DFT results

Q: What does PBE+D3(BJ) give for a neutral Al monovacancy in AlP in #119 (biaxially strained by -2% in the (001) plane, cell of 32 atoms) (remark: doubtful: the moment doesn't fit the electron count, so bands are partly filled on this k-mesh)?
A: The total spin magnetic moment of the cell is 0.698 μ_B and the largest on-site spin moment is 0.127 μ_B.

Task: estimate the PET-OMat-S (machine-learned potential) result for RbLi4La in P6/mmm.
Answer: G$_{Hill}$ 5.51 GPa, VRH Young's modulus 13.69 GPa, c$_{11}$ 19.59 GPa, c$_{12}$ 6.90 GPa, c$_{13}$ 3.86 GPa and c$_{33}$ 13.54 GPa